Simulation summary

Formula  Space group  System  Theory  Remark  Result
amorphous Al2O3 with 7.2 OH per nm²  -  MoO2Cl2 adsorbed on a full inhibitor layer of isopropanol (bound by iPrOH + OH* → C3H7O* + H2O; 3.6 per nm²), less one molecule per cell,, 1.11 nm² cell, gas at 10 Pa  transition-state theory on optB88-vdW//r2SCAN+rVV10  not checked against measurements; one patch of a glass that a learned potential made; the slab has a lower form; with estimated vibrations  log10 of the equilibrium fractional coverage by the intact molecule at 400 °C, ignoring reactions -4.5
amorphous 1:1:2 indium-gallium-zinc oxide  -  O atom (bonded to 1 In, 2 Ga and 1 Zn; to 2 Ga and 1 Zn without the defect; 2.88 Å from the defect) at interstitial H (charge -1; as H on metal; nearest metals Ga at 1.6 Å, Zn at 2.1 Å, Zn at 3.0 Å, In at 3.2 Å and Zn at 3.3 Å)  r2SCAN  such values missed their lab check; a learned potential made the glass; usually not the lowest form at this charge; includes a lasting rearrangement of the glass  NQCC C_Q for ¹⁷O 3.26 MHz; quadrupolar asymmetry 0.57
4H-SiC  P63mc  Al on Si's site next to interstitial H, 4H polytype, charge 0, Cs symmetry, atom: the defect's H, with 1 C and 1 Al as neighbours  r2SCAN  -  bond angle θ(C-H-Al) 124 °
interstitial Mo in amorphous Al$_2$O$_3$  -  q = +1 e, Fermi level in mid-gap, arithmetic mean over the global-minimum sites of the cells  PBEsol on r2SCAN geometries  not checked against measurements; a learned potential made the glass; the glass settled further in some cells; this method may prefer other sites  solution energy relative to bulk Mo 4.04 eV; formation energy with μ_Mo set to the energy of an isolated Mo atom -3.08 eV
a-InGaZnO$_4$ (cooling rate 270 K/ps)  -  O atom (bonded to 1 In and 2 Ga; 2.52 Å from the defect) at an O vacancy holding one H (charge -1; as H on metal; the missing O was bonded to 1 In, 1 Ga and 1 Zn; nearest metals Zn at 1.5 Å, Ga at 2.0 Å, In at 2.8 Å, In at 3.2 Å and Ga at 3.3 Å)  r2SCAN  such values missed their lab check; a learned potential made the glass; it may ionize in a larger cell; metals trap two of the electrons, and in HSE06 such forms are almost never as stable as charge +1  NQCC C_Q for ¹⁷O 5.58 MHz; quadrupolar asymmetry 0.76
solid Zn(C9H16NO)2 (C9H16NO has SMILES CCCCN=C(C)C=C(C)[O-])  -  molecular solid, P-1, 2 f.u. per primitive cell  PBE0-D4//rev-vdW-DF2  the same calculation in rev-vdW-DF2 missed its lab check on differences between like compounds; melting and decomposition are ignored; this method overstates metal-organics' vapor pressures, on average over tenfold  vapour pressure at 25 °C expressed as log₁₀(p/Pa) -2.3; vapour pressure at 125 °C expressed as log₁₀(p/Pa) 3.1; vapour pressure at 175 °C expressed as log₁₀(p/Pa) 4.9; vapour pressure at 225 °C expressed as log₁₀(p/Pa) 6.3; subl. temp. (VP = 1 mmHg) 376 K
dissociation of adsorbed Mo(cyclo[CCHCHCHCH])(CO)2(NO) into Mo(CO)2(NO)* and cyclo[CCHCHCHCH]* on Mo(110)  -  -  harmonic transition-state theory on rev-vdW-DF2  this method missed its lab check on barriers; the barrier may be far too high, as the path may not begin at the reactant's lowest pose; DFT didn't follow the whole path  log10 of the site-normalized backward rate constant in s⁻¹ at unit coverages, 300 °C -9.5
quartz (silicon dioxide)  P3$_2$21  defect pair of an arsenic-on-silicon substitution and a fluorine-on-oxygen substitution, charge -1, spin 1/2, about C1 symmetry, nucleus: As with 3 O at 1.83 to 2.04 Å, part of the defect and with the most spin  PBEsol on HSE06 geometries  this charge is never the stable one; the isotropic part lacks core polarization; in a test radical the isotropic part was over 25% off the all-electron value  isotropic part of the ⁷⁵As hyperfine interaction 128 MHz; axial hyperfine interaction parameter b for ⁷⁵As (where A∥ = a + 2b) 270 MHz
(0001) face of beta-Si$_3$N$_4$ carrying 6.0 NH$_2$ and 6.0 NH groups per square nanometer  -  etch step (*N)2(*NH)HfF + HF(g) + H2O(g) → (*N)2HfF2···*NH2 + H2O(g) (HF adding across the Hf-N back bond (to *NH), with H2O as the proton's relay; Hf in place of the reacting Si atom; the site also has a dative bond to *NH), 1.50 nm² surface cell  transition-state theory on r2SCAN+rVV10  this method missed its lab check on barriers  log10 of the elementary-step rate constant in s⁻¹ from the adsorbed state at T = 25 °C 6.9; log10 of the elementary-step rate constant in s⁻¹ from the adsorbed state at T = 250 °C 9.6; log10 of the elementary-step rate constant in s⁻¹ from the adsorbed state at T = 600 °C 11.1
adsorption system of SO$_2$ on hydroxylated HfO$_2$(-111) (monoclinic phase), 2.3 terminal and 2.3 bridging OH nm^-2  -  molecular adsorbate, areal density 0.76 nm⁻²  HSE06-D3//r2SCAN+rVV10  not checked against measurements  adsorption energy (negative if bound) -1.79 eV
W adatom overlayer on Si-terminated WSi$_2$(112) (tetragonal phase)  -  surface cell area 1.24 nm²  rev-vdW-DF2  lies above a mixture of thinner and denser layers in rev-vdW-DF2  work function Φ at 4.8 nm⁻² 4.44 eV; q$_{Bader}$ per adsorbate (average, 4.8 nm⁻²) 0.02 e
N on O's site in amorphous In-Ga oxide (In:Ga = 1:5)  -  at an O site originally bonded to Ga at 1.89 Å, Ga at 1.93 Å, Ga at 2.06 Å, Ga at 2.28 Å  r2SCAN  a learned potential made the glass; not checked against measurements, and a related check on crystals missed; one site in one model; includes a lasting rearrangement of the glass  (+/-) level relative to the valence band maximum 0.78 eV
Co(0001) surface, no adsorbates or surface termination groups  -  reaction SiMe3* → SiMe2* + Me* (further dissociation; following SiMe3(NMe2) → SiMe3* + NMe2*; the grafted Si is bonded to three Co of the surface), 0.84 nm² surface cell  rev-vdW-DF2//r2SCAN+rVV10  not checked against measurements  reaction energy, E(products) − E(reactants) 0.17 eV; ΔE$_r$ to the product at the lowest-energy site found -0.09 eV
clean c-TaN(100) with a distorted structure  -  Si atom (bonded to N and 3 C; one of 2 alike) of intact adsorbed SiMe3(NHSiMe3), at a coverage of 0.65/nm²  r2SCAN on r2SCAN+rVV10 geometries  the thin slab distorts; the surface is metastable, as it has a lower form; at best metastable, as a reacted form is lower; the hole is probably overscreened in this small cell  Bader atomic charge q(Si) in the core-hole final state, hole charge counted 2.04 e; Bader electron gain ΔN of the adsorbate in response to core ionization (overestimates the transferred charge) 0.45
gas-phase reaction SiH3OCH(CH3)2 → SiHOCH(CH3)2 + H2  -  -  PBE0-D3(BJ)  not checked against measurements  enthalpy of reaction at 298 K 185.8 kJ mol⁻¹; reaction entropy ΔS at T = 298 K and p = 1 bar 109 J/(mol K)
NF$_3$(ads) on surface-fluorinated wurtzite-structure ZnO(10-10) with 11.9 F per 100 Å²  -  molecular adsorbate, areal density 0.75 nm⁻²  rev-vdW-DF2//r2SCAN+rVV10  not checked against measurements; the surface is metastable, as it has a lower form; at best metastable, as a reacted form is lower in r2SCAN+rVV10  adsorption energy (negative if bound) -0.15 eV
polar orthorhombic (Pca21) Hf0.5Zr0.5O2 with Ge on 6.25% of the cation sites  -  (001) film at 0% biaxial strain, one quasi-random Hf15Zr15Ge2O64 cell, uniform polarization reversal through the tetragonal structure  r2SCAN+rVV10  not checked against measurements; the tetragonal structure is distorted  ferroelectric switching barrier 34.6 meV per formula unit; energy of the switched state relative to the initial state, with the dopant sites unchanged 9.9 meV per formula unit; spontaneous polarization P$_s$ (half the switched charge along c) 44.8 μC/cm²
NEt3 adsorbed on bare RuO2(110)  -  molecular adsorbate, areal density 0.85 nm⁻²  rev-vdW-DF2  the same calculation in r2SCAN+rVV10 missed its lab check  adsorption energy (negative if bound) -1.61 eV
a free-standing (001) film of 6 cation layers cut from polar orthorhombic (Pca21) HfO2  -  polar axis c, 1×2 cell, with 2 × (OH⁻ added on the positive face and H⁺ added on the negative face), doped with 1 Mg for Hf and 1 O vacancy per 52 Å² cell, dopants in the middle layers  r2SCAN+rVV10  not checked against measurements; the doped film is only metastable; sensitive to the arrangement of H; the k-mesh can miss a band edge  ionization potential (IP) on the positive-polarization side 6.67 eV; ionization energy of the negative polar surface 5.61 eV; electron affinity of the positive polar surface 2.67 eV; electron affinity of the negative polar surface 1.61 eV; calculated electronic band gap (counting any surface states) 4.01 eV
bare Ir(111)  -  surface Ir atom (bonded to 9 Ir, and to S of the adsorbate; 0.1 Å above the adsorbate-free surface's top heavy atom; one of 3 alike) beside adsorbed atomic S, coverage 0.98 per nm²  r2SCAN on r2SCAN+rVV10 geometries  -  Bader atomic charge q(Ir) in the electronic ground state 0.02 e; Bader atomic charge q(Ir) in the core-hole final state, hole charge counted -0.14 e
(10-14)-oriented NiCl$_2$ surface  -  reaction Ni(HCOO)2* → Ni vacancy + Ni(HCOO)2(g) at a top Ni atom (originally bonded to 5 Cl), 1.44 nm² surface cell  HSE06-D3(BJ)//r2SCAN+rVV10  not checked against measurements; another spin state is close in energy  E$_{des}$(etch product) 2.78 eV
Si(100)-(2×1), with one H on each dimer atom  -  etch step (*Ge)2(*SiH)SiH + F2(g) → (*Ge)2SiHF + *SiHF (F2 breaking the Si-Si dimer bond; Ge in place of two of the site's Si neighbours), 1.18 nm² cell  ωB97M-V//r2SCAN+rVV10  not checked against measurements  ΔE$_{rxn}$ (separated reactants → product) -8.01 eV; minimum ΔE$_{rxn}$ over the sites sampled (separated reactants → product) -8.09 eV
gas-phase oxidative addition of SiH$_2$Cl$_2$ to Ru(tmm)(CO)$_2$ to give RuH(SiHCl$_2$)(tmm)(CO)$_2$  -  tmm: trimethylenemethane  PW6B95-D3(BJ)//ωB97X-D3(BJ)  the same calculation in ωB97M-V missed its lab check on transition metals' reaction enthalpies; a species has a lower, rearranged form; the bond is only partly broken in the product  ΔH$_{rxn}$ at 298 K -120.5 kJ mol⁻¹
amorphous 1:4:1 indium-gallium-zinc oxide  -  Zn atom (bonded to 4 O; 3.95 Å from the defect) at an O vacancy holding one H (charge -1; as H on metal; the missing O was bonded to 3 Ga; nearest metals Ga at 1.5 Å, Ga at 1.6 Å, Ga at 2.1 Å, Ga at 2.7 Å and Ga at 3.4 Å)  LAK on r2SCAN geometries  such values missed their lab check; a learned potential made the glass; metals trap two of the electrons, and in HSE06 such forms are almost never as stable as charge +1  QCC C_Q for Zn-67 25.4 MHz